{"formula": "HfNiBi", "sg": "Pmma", "xc": "DFT-r2SCAN", "volumetric mass density [g/cm³]": 11.06, "formation energy with respect to competing phases [meV per atom]": -56, "crystal binding energy relative to isolated atoms [eV per atom]": 4.85, "N(E_F) [per eV per atom]": 0.50}
{"formula": "AuAsO4", "sg": "C2/c", "xc": "DFT-r2SCAN", "volumetric mass density [g/cm³]": 6.06, "formation energy with respect to competing phases [meV per atom]": -45, "crystal binding energy relative to isolated atoms [eV per atom]": 3.75}
{"formula": "ZnIn2SnO6", "sg": "R3", "xc": "r²SCAN+rVV10", "volumetric mass density [g/cm³]": 7.09, "formation energy with respect to competing phases [meV per atom]": 33, "crystal binding energy relative to isolated atoms [eV per atom]": 4.59}
{"formula": "ZrCoZn", "sg": "Cmcm", "xc": "DFT-r2SCAN", "volumetric mass density [g/cm³]": 7.85, "formation energy with respect to competing phases [meV per atom]": 15, "crystal binding energy relative to isolated atoms [eV per atom]": 4.26, "N(E_F) [per eV per atom]": 0.53}
{"formula": "scandium iodide (ScI3)", "sg": "P63/mmc", "xc": "r²SCAN+rVV10", "volumetric mass density [g/cm³]": 3.95, "formation energy with respect to competing phases [meV per atom]": 143, "crystal binding energy relative to isolated atoms [eV per atom]": 3.44, "experiment": "ScI3 (R-3): density 4.7 g/cm³, cohesive energy 3.23 eV per atom (heats of formation)"}
{"formula": "1T-chromium ditelluride", "xc": "r²SCAN+D3", "volumetric mass density [g/cm³]": 6.61, "formation energy with respect to competing phases [meV per atom]": 21, "N(E_F) [per eV per atom]": 0.43}
{"formula": "Fe4CoAl2", "sg": "R-3m", "xc": "DFT-r2SCAN", "volumetric mass density [g/cm³]": 6.68, "formation energy with respect to competing phases [meV per atom]": 54, "crystal binding energy relative to isolated atoms [eV per atom]": 4.58, "N(E_F) [per eV per atom]": 0.53}
{"formula": "LaMgNi2", "sg": "Pmma", "xc": "DFT-r2SCAN", "volumetric mass density [g/cm³]": 6.00, "formation energy with respect to competing phases [meV per atom]": 23, "crystal binding energy relative to isolated atoms [eV per atom]": 3.95, "N(E_F) [per eV per atom]": 0.73}
{"formula": "In8Tc(PF6)7F6", "sg": "P-1", "xc": "HSEsol", "volumetric mass density [g/cm³]": 3.48, "formation energy with respect to competing phases [meV per atom]": 87}
{"formula": "V2P3O10", "sg": "P21/m", "xc": "r²SCAN+U", "volumetric mass density [g/cm³]": 3.37, "formation energy with respect to competing phases [meV per atom]": 17}
{"formula": "HfZn4", "sg": "I4/m", "xc": "DFT-r2SCAN", "volumetric mass density [g/cm³]": 9.31, "formation energy with respect to competing phases [meV per atom]": 175, "crystal binding energy relative to isolated atoms [eV per atom]": 2.49, "N(E_F) [per eV per atom]": 0.55}
{"formula": "Y3P2Se", "sg": "P-3m1", "xc": "r²SCAN+rVV10", "volumetric mass density [g/cm³]": 4.89, "formation energy with respect to competing phases [meV per atom]": -5, "crystal binding energy relative to isolated atoms [eV per atom]": 5.83, "N(E_F) [per eV per atom]": 0.21}
{"formula": "TlYTe4", "sg": "P4/nbm", "xc": "r²SCAN+rVV10", "volumetric mass density [g/cm³]": 6.76, "formation energy with respect to competing phases [meV per atom]": 8, "crystal binding energy relative to isolated atoms [eV per atom]": 3.61}
{"formula": "MgZn15Si8O32", "sg": "C2", "xc": "r²SCANh", "volumetric mass density [g/cm³]": 4.59, "formation energy with respect to competing phases [meV per atom]": 19}
{"formula": "PuSb3", "sg": "C2/m", "xc": "DFT-r2SCAN", "volumetric mass density [g/cm³]": 9.30, "formation energy with respect to competing phases [meV per atom]": 104, "crystal binding energy relative to isolated atoms [eV per atom]": 3.16, "N(E_F) [per eV per atom]": 0.88}
{"formula": "Ce2SeS", "sg": "P4/mmm", "xc": "DFT-r2SCAN", "volumetric mass density [g/cm³]": 6.25, "formation energy with respect to competing phases [meV per atom]": 22, "crystal binding energy relative to isolated atoms [eV per atom]": 5.59, "N(E_F) [per eV per atom]": 0.91}
{"formula": "KMgBi", "sg": "P4/nmm", "xc": "DFT-r2SCAN", "volumetric mass density [g/cm³]": 4.50, "formation energy with respect to competing phases [meV per atom]": -148, "crystal binding energy relative to isolated atoms [eV per atom]": 2.24}
{"formula": "ScNi5", "sg": "F-43m", "xc": "DFT-r2SCAN", "volumetric mass density [g/cm³]": 7.70, "formation energy with respect to competing phases [meV per atom]": 41, "crystal binding energy relative to isolated atoms [eV per atom]": 4.76, "N(E_F) [per eV per atom]": 1.07}
{"formula": "Mo2Be3B2", "sg": "Cmmm", "xc": "DFT-r2SCAN", "volumetric mass density [g/cm³]": 5.70, "formation energy with respect to competing phases [meV per atom]": 183, "crystal binding energy relative to isolated atoms [eV per atom]": 5.17, "N(E_F) [per eV per atom]": 0.38}
{"formula": "Sc3MgO", "sg": "Pm-3m", "xc": "r²SCAN+rVV10", "volumetric mass density [g/cm³]": 3.26, "formation energy with respect to competing phases [meV per atom]": -22, "crystal binding energy relative to isolated atoms [eV per atom]": 4.81, "N(E_F) [per eV per atom]": 0.51}
{"formula": "Nb3Ge2", "sg": "P63/mcm", "xc": "DFT-r2SCAN", "volumetric mass density [g/cm³]": 8.39, "formation energy with respect to competing phases [meV per atom]": 31, "crystal binding energy relative to isolated atoms [eV per atom]": 5.92, "N(E_F) [per eV per atom]": 0.51}
{"formula": "Sr2NbMoO6", "sg": "C2/m", "case": "no spin", "xc": "r²SCAN+rVV10", "volumetric mass density [g/cm³]": 6.01, "crystal binding energy relative to isolated atoms [eV per atom]": 6.30, "N(E_F) [per eV per atom]": 0.374}
{"formula": "Hf2NbMn3", "sg": "Amm2", "xc": "DFT-r2SCAN", "volumetric mass density [g/cm³]": 10.09, "formation energy with respect to competing phases [meV per atom]": 45, "crystal binding energy relative to isolated atoms [eV per atom]": 4.92, "N(E_F) [per eV per atom]": 0.87}
{"formula": "Pt5TlSi", "sg": "P4/mmm", "xc": "DFT-r2SCAN", "volumetric mass density [g/cm³]": 17.63, "formation energy with respect to competing phases [meV per atom]": 20, "crystal binding energy relative to isolated atoms [eV per atom]": 5.40, "N(E_F) [per eV per atom]": 0.43}
{"formula": "Sc4CS2", "sg": "Cmmm", "xc": "DFT-r2SCAN", "volumetric mass density [g/cm³]": 3.30, "formation energy with respect to competing phases [meV per atom]": 38, "crystal binding energy relative to isolated atoms [eV per atom]": 5.72, "N(E_F) [per eV per atom]": 0.45}
{"formula": "Bi2Ga4S9", "sg": "P21/m", "case": "NSP calculation", "xc": "r²SCAN+rVV10", "volumetric mass density [g/cm³]": 5.20, "crystal binding energy relative to isolated atoms [eV per atom]": 3.62}
{"formula": "Ba3Sn2", "sg": "P4/mbm", "xc": "r²SCAN+rVV10", "volumetric mass density [g/cm³]": 5.10, "formation energy with respect to competing phases [meV per atom]": 104, "crystal binding energy relative to isolated atoms [eV per atom]": 3.45, "N(E_F) [per eV per atom]": 0.96}
{"formula": "Ca2MnWO6", "sg": "P21/c", "xc": "r²SCAN+U", "volumetric mass density [g/cm³]": 5.72, "formation energy with respect to competing phases [meV per atom]": -17}
{"formula": "MgBeSn2P4", "sg": "I-4", "xc": "DFT-r2SCAN", "volumetric mass density [g/cm³]": 3.67, "formation energy with respect to competing phases [meV per atom]": 30, "crystal binding energy relative to isolated atoms [eV per atom]": 3.52}
{"formula": "KFeMo2O8", "sg": "P-3m1", "xc": "r²SCAN+U", "volumetric mass density [g/cm³]": 3.48, "formation energy with respect to competing phases [meV per atom]": -7, "experiment": "KFeMo2O8 (P-3c1): density 3.48 g/cm³ (X-ray density)"}
{"formula": "YAuTe2", "sg": "Cm", "xc": "r²SCAN+rVV10", "volumetric mass density [g/cm³]": 7.53, "formation energy with respect to competing phases [meV per atom]": 43, "crystal binding energy relative to isolated atoms [eV per atom]": 4.32}
{"formula": "Ag8GaAl7S16", "sg": "I-4", "xc": "DFT-r2SCAN", "volumetric mass density [g/cm³]": 3.99, "formation energy with respect to competing phases [meV per atom]": 0, "crystal binding energy relative to isolated atoms [eV per atom]": 3.94}